First-principles data

orthorhombic C<sub>6</sub>H<sub>12</sub>CuN<sub>2</sub>O<sub>8</sub> in Fdd2 by r2SCAN+rVV10 → average Bader volume of N 16.2 Å³, average Bader volume of H 3.5 Å³, average Bader volume of Cu 9.3 Å³, average Bader volume of C 6.2 Å³, average Bader volume of O 15.6 Å³
monoclinic YPt<sub>2</sub>Ge<sub>2</sub> in C2/m by DFT-r2SCAN → average Bader volume of Y 15.6 Å³, average Bader volume of Pt 22.3 Å³, average Bader volume of Ge 16.5 Å³